DFT results

LDA gives monoclinic (P21/c) HfO2 with Pr on 18.8% of the cation sites and compensating vacancies on 4.69% of the O sites (stress-free, one quasi-random Hf26Pr6O61 cell) a mean static dielectric constant at fixed strain of 18.5, a lowest eigenvalue of the clamped static dielectric tensor of 16.3, an intermediate principal low-frequency dielectric constant at constant strain, ionic plus electronic of 18.7 and a highest principal static relative permittivity at constant strain of 20.7.
LDA gives yttrium-doped tetragonal HfO₂ (space group P42/nmc) with Y on 12.5% of its cation sites and compensating vacancies on 3.12% of its O sites (on a (001) polar-phase template at -2% epitaxial strain, in its own energetically favored orientation, one Hf₂₈Y₄O₆₂ quasirandom configuration) (remark: the same calculation in r2SCAN+rVV10 missed its lab check; the tetragonal cell is distorted, and is tetragonal only on average) a mean static dielectric constant at fixed strain of 28.0, a static εzz at fixed strain (z along both the film normal and the fourfold axis) of 26.8, a lowest eigenvalue of the clamped static dielectric tensor of 25.4, an intermediate principal low-frequency dielectric constant at constant strain, ionic plus electronic of 27.4 and a highest principal static relative permittivity at constant strain of 31.1.
r2SCAN+rVV10 gives monoclinic (P21/c) Hf0.5Zr0.5O2 with Ga on 3.12% of the cation sites and F on 1.56% of the anion sites (stress-free, one quasi-random Zr16Hf15GaO63F cell) a mean static dielectric constant at fixed strain of 18.3, a lowest eigenvalue of the clamped static dielectric tensor of 15.1, an intermediate principal low-frequency dielectric constant at constant strain, ionic plus electronic of 19.3 and a highest principal static relative permittivity at constant strain of 20.5.
r2SCAN+rVV10 gives Pca2₁ Hf₀.₅Zr₀.₅O₂ with 18.8% Tb on cation sites, compensated by vacancies on 4.69% of O sites (stress-free, Hf₁₃Zr₁₃Tb₆O₆₁ SQS supercell, one configuration) (remark: the polar phase is strongly distorted; a more distorted form of the stress-free polar phase is lower) a mean static dielectric constant at fixed strain of 26.3, an ε11^S (static, a = long axis) of 21.6, a κ along b (static, fixed strain) of 24.6 and a polar-axis (c) static dielectric constant, strain-clamped of 32.8.
GGA-PBEsol gives perovskite SrHfO3 with 2 K for Sr and 1 O vacancy in 8 formula units (lowest arrangement found, stress-free, space group Pm, pseudocubic axes a ≤ b ≤ c, single domain at 0 K and fixed strain) (remark: the same calculation in r2SCAN+rVV10 missed its lab check) an average total (electronic + ionic) dielectric constant of 28.4, a static k-value in the a direction of 29.9, a static dielectric tensor component εbb of 27.5 and an εc(0) of 27.9.
GGA-PBEsol predicts that perovskite CaTiO3 with 1 In for Ti and 1 F for O in 8 formula units (lowest arrangement found, stress-free, space group P1, pseudocubic axes a ≤ b ≤ c, single domain at 0 K and fixed strain) (remark: the same calculation in r2SCAN+rVV10 missed its lab check; functionals disagree on how polar it is; the cell is polar, so this may be a frozen ferroelectric's response; r2SCAN+rVV10 overestimates undoped CaTiO3's permittivity) has an average total (electronic + ionic) dielectric constant of 110, a static k-value in the a direction of 124, a static dielectric tensor component εbb of 135 and an εc(0) of 70.0.
r²SCAN gives barium and tungsten co-doped Hf₀.₅Zr₀.₅O₂, monoclinic P21/c polymorph, 6.25% and 6.25% of cation sites respectively (stress-free, Hf₁₄Zr₁₄Ba₂W₂O₆₄ SQS supercell, one configuration) a mean static dielectric constant at fixed strain of 23.8, a lowest eigenvalue of the clamped static dielectric tensor of 18.8, an intermediate principal low-frequency dielectric constant at constant strain, ionic plus electronic of 23.6 and a highest principal static relative permittivity at constant strain of 29.2.
r2SCAN+rVV10 predicts that polar o-phase Hf₀.₅Zr₀.₅O₂ (Pca2_1) doped with Ca on 3.12% of cation sites, with 1.56% of the O sites vacant for charge compensation and a further 1.56% vacant uncompensated (stress-free, Zr₁₆Hf₁₅CaO₆₂ SQS supercell, one configuration) (remark: not checked against measurements) has a mean static dielectric constant at fixed strain of 23.6, an average high-frequency dielectric constant ε∞ of 5.02, an ε11^S (static, a = long axis) of 20.7, a κ along b (static, fixed strain) of 25.0 and a polar-axis (c) static dielectric constant, strain-clamped of 25.1.
HSE gives ZrO₂, tetragonal, S.G. P42/nmc, cation sites 6.25% Ge and 6.25% Ti (stress-free, Zr₂₈Ge₂Ti₂O₆₄ SQS supercell, one configuration) (remark: the same calculation in r2SCAN+rVV10 missed its lab check; the tetragonal cell is distorted, and is tetragonal only on average) a mean static dielectric constant at fixed strain of 39.0, a lowest eigenvalue of the clamped static dielectric tensor of 18.4, an intermediate principal low-frequency dielectric constant at constant strain, ionic plus electronic of 47.5 and a highest principal static relative permittivity at constant strain of 51.1.
HSE predicts that scandium and tungsten co-doped HfO₂, monoclinic P21/c polymorph, 12.5% and 6.25% of cation sites respectively (stress-free, Hf₂₆Sc₄W₂O₆₄ SQS supercell, one configuration) has a mean static dielectric constant at fixed strain of 18.3, a lowest eigenvalue of the clamped static dielectric tensor of 14.9, an intermediate principal low-frequency dielectric constant at constant strain, ionic plus electronic of 18.8 and a highest principal static relative permittivity at constant strain of 21.1.
GGA-PBEsol predicts that a perovskite-type BaTiO₃/BaZrO₃ superlattice with (110) interfaces (2 and 2 cation planes in turn, stress-free, space group Pma2, pseudocubic axes a ≤ b, single domain at 0 K and fixed strain) (remark: the same calculation in r2SCAN+rVV10 missed its lab check; the cell is polar, so this may be a frozen ferroelectric's response) has an average total (electronic + ionic) dielectric constant of 77.0, a static permittivity ε⊥ perpendicular to the layers of 89.8, a static k-value in the a direction of 99.1, a static dielectric tensor component εbb of 99.1 and an εc(0) of 32.8.
LDA predicts that tetragonal (P42/nmc) ZrO2 with Sn on 6.25% of the cation sites (clamped to the polar phase's (111) plane at +2% biaxial strain, in its own lowest orientation, one quasi-random Zr30Sn2O64 cell) (remark: the same calculation in r2SCAN+rVV10 missed its lab check; the tetragonal cell is distorted, and is tetragonal only on average) has a mean static dielectric constant at fixed strain of 43.3, a strain-clamped static relative permittivity normal to the film, c axis at about 55° to the normal of 28.9, a lowest eigenvalue of the clamped static dielectric tensor of 19.1, an intermediate principal low-frequency dielectric constant at constant strain, ionic plus electronic of 37.6 and a highest principal static relative permittivity at constant strain of 73.0.
r2SCAN+rVV10 gives Pca2₁ Hf₀.₂₅Zr₀.₇₅O₂ with 6.25% Ti on the cation sites (stress-free, Zr₂₃Hf₇Ti₂O₆₄ SQS supercell, one configuration) a mean static dielectric constant at fixed strain of 26.5, an ε11^S (static, a = long axis) of 22.3, a κ along b (static, fixed strain) of 28.8 and a polar-axis (c) static dielectric constant, strain-clamped of 28.4.
r2SCAN+rVV10 predicts that tetragonal (P42/nmc) Hf0.5Zr0.5O2 with Zn on 3.12% of the cation sites and compensating vacancies on 1.56% of the O sites (clamped to the polar phase's (111) plane at +2% biaxial strain, in its own lowest orientation, one quasi-random Zr16Hf15ZnO63 cell) (remark: this method missed its lab check; the tetragonal cell is distorted, and is tetragonal only on average) has a mean static dielectric constant at fixed strain of 35.5, a strain-clamped static relative permittivity normal to the film, c axis at about 55° to the normal of 30.3, a lowest eigenvalue of the clamped static dielectric tensor of 20.1, an intermediate principal low-frequency dielectric constant at constant strain, ionic plus electronic of 41.7 and a highest principal static relative permittivity at constant strain of 44.8.
r²SCAN predicts that strontium and niobium co-doped ZrO₂, monoclinic P21/c polymorph, 6.25% and 12.5% of cation sites respectively (stress-free, Zr₂₆Nb₄Sr₂O₆₄ SQS supercell, one configuration) has a mean static dielectric constant at fixed strain of 22.3, a lowest eigenvalue of the clamped static dielectric tensor of 17.6, an intermediate principal low-frequency dielectric constant at constant strain, ionic plus electronic of 23.8 and a highest principal static relative permittivity at constant strain of 25.5.
LDA gives Mg/Sb co-substituted rutile TiO₂ (4 Mg and 8 Sb per 12 f.u., each replacing one Ti) (lowest-energy configuration found, zero stress, SG P42/mnm, ideal rutile axes a ≤ b, single-domain, 0 K, strain held fixed) (remark: the same calculation in r2SCAN+rVV10 missed its lab check; undoped rutile TiO2 comes out much too soft) an average total (electronic + ionic) dielectric constant of 10.6, a static k-value in the a direction of 11.4, a static dielectric tensor component εbb of 11.4 and an εc(0) of 9.14.
LDA predicts that perovskite SrZrO3 with 1 W for Zr and 1 Sr vacancy in 8 formula units (lowest arrangement found, stress-free, space group P1, pseudocubic axes a ≤ b ≤ c, single domain at 0 K and fixed strain) (remark: the same calculation in r2SCAN+rVV10 missed its lab check; the cell is polar, so this may be a frozen ferroelectric's response) has an average total (electronic + ionic) dielectric constant of 37.8, a static k-value in the a direction of 43.9, a static dielectric tensor component εbb of 37.8 and an εc(0) of 31.6.
r²SCAN predicts that strontium and tantalum co-doped HfO₂, monoclinic P21/c polymorph, 3.12% and 6.25% of cation sites respectively (stress-free, Hf₂₉Ta₂SrO₆₄ SQS supercell, one configuration) has a mean static dielectric constant at fixed strain of 18.5, a lowest eigenvalue of the clamped static dielectric tensor of 15.0, an intermediate principal low-frequency dielectric constant at constant strain, ionic plus electronic of 19.3 and a highest principal static relative permittivity at constant strain of 21.1.
r2SCAN+rVV10 gives barium and tantalum co-doped HfO₂, monoclinic P21/c polymorph, 3.12% and 6.25% of cation sites respectively (stress-free, Hf₂₉Ta₂BaO₆₄ SQS supercell, one configuration) a mean static dielectric constant at fixed strain of 18.5, a lowest eigenvalue of the clamped static dielectric tensor of 14.9, an intermediate principal low-frequency dielectric constant at constant strain, ionic plus electronic of 19.6 and a highest principal static relative permittivity at constant strain of 21.1.
HSE gives polar orthorhombic (Pca21) ZrO2 with Sr on 3.12% of the cation sites and Nb on 6.25% of the cation sites (stress-free, one quasi-random Zr29Nb2SrO64 cell) a mean static dielectric constant at fixed strain of 26.5, an ε11^S (static, a = long axis) of 22.1, a κ along b (static, fixed strain) of 29.1 and a polar-axis (c) static dielectric constant, strain-clamped of 28.2.
GGA-PBEsol gives rutile-type TiO₂ with 1 Ga and 1 V substituted on the Ti sublattice per 16-formula-unit cell (stress-free monoclinic cell (Cm), most stable ordering examined, axes of the rutile prototype with a ≤ b, constant-strain values for one domain at 0 K) (remark: the same calculation in r2SCAN+rVV10 missed its lab check; the cell is polar, so this may be a frozen ferroelectric's response; undoped rutile TiO2 comes out much too soft) an average total (electronic + ionic) dielectric constant of 244, a static k-value in the a direction of 224, a static dielectric tensor component εbb of 224 and an εc(0) of 283.
LDA predicts that a (110) superlattice of rock-salt MgO and ZnO (1 and 1 cation planes in turn, stress-free, space group P4/mmm, pseudocubic axes a ≤ b, single domain at 0 K and fixed strain) (remark: not checked against measurements; r2SCAN+rVV10 misses the rise in permittivity seen in real (Be,Mg)O films) has an average total (electronic + ionic) dielectric constant of 15.2, a static permittivity ε⊥ perpendicular to the layers of 15.4, a static k-value in the a direction of 15.4, a static dielectric tensor component εbb of 15.4 and an εc(0) of 14.8.
r²SCAN predicts that Ti-doped tetragonal Hf₀.₇₅Zr₀.₂₅O₂ (P42/nmc) with 3.12% of the cation sites substituted (stress-free, Hf₂₃Zr₈TiO₆₄ SQS supercell, one configuration) (remark: the same calculation in r2SCAN+rVV10 missed its lab check; functionals disagree widely) has a mean static dielectric constant at fixed strain of 98.7, a lowest eigenvalue of the clamped static dielectric tensor of 17.6, an intermediate principal low-frequency dielectric constant at constant strain, ionic plus electronic of 134.1 and a highest principal static relative permittivity at constant strain of 144.5.
GGA-PBEsol gives rutile TiO2 with 1 Zn for Ti and 2 interstitial H in 16 formula units (lowest arrangement found, stress-free, space group P1, the ideal rutile cell's axes a ≤ b, single domain at 0 K and fixed strain) (remark: the same calculation in r2SCAN+rVV10 missed its lab check; the rutile cell can't hold a distortion that may lower it; a very soft mode makes the permittivity uncertain along one axis; functionals disagree over twofold along one direction; functionals disagree on whether it's polar; the cell is polar, so this may be a frozen ferroelectric's response; undoped rutile TiO2 comes out much too soft) an average total (electronic + ionic) dielectric constant of 305, a static k-value in the a direction of 136, a static dielectric tensor component εbb of 185 and an εc(0) of 590.